Calculated properties

(In, Sb) co-doped rutile TiO<sub>2</sub> with 1 In and 1 Sb on Ti sites in 16 formula units, lowest arrangement found, stress-free, space group Cm, the ideal rutile cell's axes a ≤ b, single domain at 0 K and fixed strain by GGA-PBEsol (remark: the same calculation in r2SCAN+rVV10 missed its lab check; the rutile cell can't hold a distortion that may lower it; functionals disagree on whether it's polar; seems to include a switch that may be irreversible; the cell is polar, so this may be a frozen ferroelectric's response; undoped rutile TiO2 comes out much too soft) -> permittivity between fields of ±1 MV/cm (along b) 267, polarization induced by 1 MV/cm (along b, in the stiffer sense) 17.38 μC/cm², energy density stored at 1 MV/cm (along b, in the stiffer sense) 4.61 J/cm³, polarization induced by 1 MV/cm (along b, in the softer sense) 29.72 μC/cm², energy density stored at 1 MV/cm (along b, in the softer sense) 4.62 J/cm³
a (101) superlattice of rutile TiO2 and ZrO2, 2 and 2 cation planes in turn, stress-free, space group P21/c, the ideal rutile cell's axes, single domain at 0 K and fixed strain by LDA (remark: the same calculation in r2SCAN+rVV10 missed its lab check; undoped rutile TiO2 comes out much too soft) -> permittivity between fields of ±1 MV/cm (normal to the layers) 58.2, polarization induced by 1 MV/cm (normal to the layers) 5.06 μC/cm², energy density stored at 1 MV/cm (normal to the layers) 2.53 J/cm³
rock-salt MgO with 1 Al and 1 Li on Mg sites in a 16-formula-unit supercell, lowest arrangement found, stress-free, space group I4/mmm, pseudocubic axes a ≤ b ≤ c, single domain at 0 K and fixed strain by GGA-PBEsol (remark: not checked against measurements; r2SCAN+rVV10 misses the rise in permittivity seen in real (Be,Mg)O films) -> permittivity between fields of ±1 MV/cm (along b) 10.9, polarization induced by 1 MV/cm (along b) 0.88 μC/cm², energy density stored at 1 MV/cm (along b) 0.44 J/cm³
perovskite SrTiO3 with 2 Pb for Sr in 8 formula units, one quasi-random cell, stress-free, space group Pm, pseudocubic axes a ≤ b ≤ c, single domain at 0 K and fixed strain by GGA-PBEsol (remark: the same calculation in r2SCAN+rVV10 missed its lab check; the cell is polar, so this may be a frozen ferroelectric's response; its symmetry isn't settled; omits the quantum motion that keeps real SrTiO3 non-polar) -> permittivity between fields of ±1 MV/cm (along a) 262, polarization induced by 1 MV/cm (along a) 23.09 μC/cm², energy density stored at 1 MV/cm (along a) 6.76 J/cm³
perovskite phase of LaLuO<sub>3</sub>, (110) film at -2% biaxial strain, space group Pnma, pseudocubic axes a ≤ b, single domain at 0 K and fixed strain by GGA-PBEsol (remark: not checked against measurements) -> permittivity between fields of ±1 MV/cm (normal to the film) 26.4, polarization induced by 1 MV/cm (normal to the film) 2.25 μC/cm², energy density stored at 1 MV/cm (normal to the film) 1.13 J/cm³
perovskite phase of KNbO<sub>3</sub>, (111) film at -2% biaxial strain, space group R3m, pseudocubic axes a ≤ b ≤ c, single domain at 0 K and fixed strain by GGA-PBEsol (remark: the same calculation in r2SCAN+rVV10 missed its lab check; the cell is polar, so this may be a frozen ferroelectric's response) -> permittivity between fields of ±1 MV/cm (normal to the film) 43.6, polarization induced by 1 MV/cm (normal to the film, in the stiffer sense) 3.38 μC/cm², energy density stored at 1 MV/cm (normal to the film, in the stiffer sense) 1.63 J/cm³
perovskite-type BaTiO<sub>3</sub>/BaSnO<sub>3</sub> superlattice with (001) interfaces, 1 and 1 cation planes in turn, stress-free, space group Amm2, pseudocubic axes a ≤ b, single domain at 0 K and fixed strain by GGA-PBEsol (remark: the same calculation in r2SCAN+rVV10 missed its lab check) -> permittivity between fields of ±1 MV/cm (normal to the layers) 29.0, polarization induced by 1 MV/cm (normal to the layers) 2.48 μC/cm², energy density stored at 1 MV/cm (normal to the layers) 1.23 J/cm³
(Ga_Mg)_2(V_Mg)_1 in rock-salt MgO, 16-f.u. cell, lowest arrangement found, stress-free, space group I4/mmm, pseudocubic axes a ≤ b ≤ c, single domain at 0 K and fixed strain by GGA-PBEsol (remark: not checked against measurements; r2SCAN+rVV10 misses the rise in permittivity seen in real (Be,Mg)O films) -> permittivity between fields of ±1 MV/cm (along c) 15.7, polarization induced by 1 MV/cm (along c) 1.30 μC/cm², energy density stored at 1 MV/cm (along c) 0.65 J/cm³
Ruddlesden-Popper phase Sr<sub>4</sub>Ti<sub>3</sub>O<sub>10</sub> with 2 Ba substituted for Sr in a cell of 2 formula units, lowest arrangement found, stress-free, space group I4mm, the ideal Ruddlesden-Popper cell's axes a ≤ b, single domain at 0 K and fixed strain by LDA (remark: the same calculation in r2SCAN+rVV10 missed its lab check; functionals disagree on whether it's polar; the cell is polar, so this may be a frozen ferroelectric's response) -> permittivity between fields of ±1 MV/cm (along b) 148, polarization induced by 1 MV/cm (along b) 13.00 μC/cm², energy density stored at 1 MV/cm (along b) 5.09 J/cm³
perovskite BaZrO3 with 2 La for Ba and 1 Ba vacancy in 8 formula units, lowest arrangement found, stress-free, space group Pm, pseudocubic axes a ≤ b ≤ c, single domain at 0 K and fixed strain by r2SCAN+rVV10 with PBEsol's Born charges and ε∞ (remark: not checked against measurements; the cell is polar, so this may be a frozen ferroelectric's response) -> permittivity between fields of ±1 MV/cm (along b) 62.2, polarization induced by 1 MV/cm (along b, in the stiffer sense) 5.04 μC/cm², energy density stored at 1 MV/cm (along b, in the stiffer sense) 2.49 J/cm³, polarization induced by 1 MV/cm (along b, in the softer sense) 5.80 μC/cm², energy density stored at 1 MV/cm (along b, in the softer sense) 3.05 J/cm³
rutile TiO<sub>2</sub> supercell (16 formula units) with 1 Bi substituting for Ti and 1 F for O, lowest arrangement found, stress-free, space group Fmm2, the ideal rutile cell's axes a ≤ b, single domain at 0 K and fixed strain by LDA (remark: the same calculation in r2SCAN+rVV10 missed its lab check; the rutile cell can't hold a distortion that may lower it; functionals disagree on whether it's polar; the cell is polar, so this may be a frozen ferroelectric's response; undoped rutile TiO2 comes out much too soft) -> permittivity between fields of ±1 MV/cm (along c) 274, polarization induced by 1 MV/cm (along c) 24.18 μC/cm², energy density stored at 1 MV/cm (along c) 9.93 J/cm³
perovskite CaTiO3 with 1 Zn for Ti and 2 Ta for Ti in 8 formula units, lowest arrangement found, stress-free, space group P1, pseudocubic axes a ≤ b ≤ c, single domain at 0 K and fixed strain by r2SCAN+rVV10 with PBEsol's Born charges and ε∞ (remark: this method missed its lab check; the cell is polar, so this may be a frozen ferroelectric's response; r2SCAN+rVV10 overestimates undoped CaTiO3's permittivity) -> permittivity between fields of ±1 MV/cm (along b) 128, polarization induced by 1 MV/cm (along b, in the stiffer sense) 9.39 μC/cm², energy density stored at 1 MV/cm (along b, in the stiffer sense) 3.96 J/cm³, polarization induced by 1 MV/cm (along b, in the softer sense) 13.12 μC/cm², energy density stored at 1 MV/cm (along b, in the softer sense) 4.00 J/cm³
C-alloyed SrZrO<sub>3</sub> perovskite with 1 C on the Zr sublattice per 8 formula units, stress-free, space group P1, pseudocubic axes a ≤ b ≤ c, single domain at 0 K and fixed strain by r2SCAN+rVV10 with PBEsol's Born charges and ε∞ (remark: not checked against measurements) -> permittivity between fields of ±1 MV/cm (along c) 27.9, polarization induced by 1 MV/cm (along c, in the stiffer sense) 2.35 μC/cm², energy density stored at 1 MV/cm (along c, in the stiffer sense) 1.17 J/cm³, polarization induced by 1 MV/cm (along c, in the softer sense) 2.42 μC/cm², energy density stored at 1 MV/cm (along c, in the softer sense) 1.21 J/cm³
perovskite-type SrTiO<sub>3</sub>/SrHfO<sub>3</sub> superlattice with (001) interfaces, 2 and 2 cation planes in turn, stress-free, space group Pmc21, pseudocubic axes a ≤ b, single domain at 0 K and fixed strain by LDA (remark: the same calculation in r2SCAN+rVV10 missed its lab check; the cell is polar, so this may be a frozen ferroelectric's response; omits the quantum motion that keeps real SrTiO3 non-polar) -> permittivity between fields of ±1 MV/cm (normal to the layers) 45.7, polarization induced by 1 MV/cm (normal to the layers) 3.96 μC/cm², energy density stored at 1 MV/cm (normal to the layers) 1.97 J/cm³
perovskite NaTaO3, (111) film at -2% biaxial strain, space group P21/c, pseudocubic axes a ≤ b ≤ c, single domain at 0 K and fixed strain by GGA-PBEsol (remark: the same calculation in r2SCAN+rVV10 missed its lab check; the soft mode is very sensitive to the pseudopotentials) -> permittivity between fields of ±1 MV/cm (normal to the film) 132, polarization induced by 1 MV/cm (normal to the film) 11.61 μC/cm², energy density stored at 1 MV/cm (normal to the film) 5.53 J/cm³
rutile TiO2 with 1 Y for Ti and 1 interstitial Li in 16 formula units, lowest arrangement found, stress-free, space group P1, the ideal rutile cell's axes a ≤ b, single domain at 0 K and fixed strain by r2SCAN+rVV10 with PBEsol's Born charges and ε∞ (remark: this method missed its lab check; the rutile cell can't hold a distortion that may lower it; undoped rutile TiO2 comes out much too soft) -> permittivity between fields of ±1 MV/cm (along c) 197, polarization induced by 1 MV/cm (along c, in the stiffer sense) 17.18 μC/cm², energy density stored at 1 MV/cm (along c, in the stiffer sense) 8.37 J/cm³, polarization induced by 1 MV/cm (along c, in the softer sense) 17.52 μC/cm², energy density stored at 1 MV/cm (along c, in the softer sense) 8.49 J/cm³